Compound  Theory  Remark  Bond dissociation energy at 0 K [eV]
the gas-phase dissociation Zn(NiPr2) → Zn + NiPr2  r2SCAN-D4//ωB97X-D3(BJ)  not checked against measurements  0.56